DFT results

At the harmonic transition-state theory on RPBE//rev-vdW-DF2 level, NH3* + F* → NH2* + HF* on the Mo/N-terminated β-Mo2N(001) surface shows a log10 of the backward rate constant in s⁻¹ (300 °C, per site at unit coverages) of 11.3.
According to rev-vdW-DF2, CH2NH* → CH2* + NH* on Al/Sc-terminated Al3Sc(111) has a C-N distance in the transition state (breaking bond) of 2.05 Å, a magnitude of the transition state's imaginary frequency (rigid slab) of 533 cm-1, a net Bader charge on the adsorbate in the transition state of -1.96 e and a zero-point correction to the forward barrier of -0.11 eV.
At the PBEsol level, Be-substituted m-phase Hf0.5Zr0.5O2 (P21/c) with a Be cation fraction of 3.12% and a compensating O-vacancy fraction of 1.56% (polar-phase (001) in-plane lattice, ε∥ = -2%, this phase in its lowest-energy epitaxial orientation, single quasirandom Zr16Hf15BeO63 supercell) (remark: not checked against measurements) shows a shortest edge of the pseudocubic cell of 4.932 Å, a middle edge of the pseudocubic cell of 5.132 Å and a longest edge of the pseudocubic cell of 5.354 Å.
At the rev-vdW-DF2//r2SCAN+rVV10 level, the reaction Ru(dmbd)(CO)3 → Ru(dmbd)(CO)2* + CO (Ru(dmbd)(CO)3 = tricarbonyl(2,3-dimethylbutadiene)ruthenium) on Si(100)-(2×1), with one Cl on each dimer atom (1.18 nm² cell) (remark: not checked against measurements) shows a reaction energy (from the separated reactants to the adsorbed products) of 1.16 eV, a reaction energy (from the separated reactants to the separated products) of 1.32 eV and a desorption energy of the gaseous product of 0.16 eV.
At the scalar-relativistic CCSD(T) level, a two-atom system of uncharged P and Mo in free space (lowest-energy state found, with respect to the isolated atoms) (remark: not checked against measurements) shows an interaction energy (0.5 Å apart) of 1189.5 eV, an interaction energy (0.6 Å apart) of 679.2 eV, an interaction energy (0.7 Å apart) of 419.7 eV, an interaction energy (0.8 Å apart) of 268.5 eV, an interaction energy (0.9 Å apart) of 172.0 eV and an interaction energy (1 Å apart) of 108.8 eV.
At the r2SCAN level, the point defect Ag_Si in beta-Si3N4 (charge -3, atom: Si with 4 N at 1.62 to 1.77 Å, 3.0 Å from the defect) shows a Bader charge of Si (ground state) of 3.08 e and a change in the Bader charge of Si (from the perfect crystal) of 0.00 e.
At the scalar-relativistic LDA level, an isolated pair of neutral Rb and Hg atoms (lowest electronic state found, head-on collision, by centre-of-mass energy) (remark: not checked against measurements) shows a distance of closest approach (at 1 eV) of 2.544 Å, a distance of closest approach (at 3 eV) of 2.233 Å, a distance of closest approach (at 10 eV) of 1.850 Å, a distance of closest approach (at 30 eV) of 1.532 Å, a distance of closest approach (at 100 eV) of 1.219 Å and a distance of closest approach (at 300 eV) of 0.966 Å.
At the r2SCAN+rVV10 level, the reaction [C5H13O2Si]* + Mo(CO)6 → [C5H13O2Si]Mo(CO)5* + CO at a full inhibitor layer of trimethoxy(propyl)silane (bound by Si(nPr)(OMe)3 → SiC5H13O2* + CH2O* + ½ H2; 2.0 per nm²) on clean W(110) surface (1.48 nm² supercell) (remark: not checked against measurements; the separated products may be too high) shows a reaction energy (from the separated reactants to the separated products) of 1.23 eV.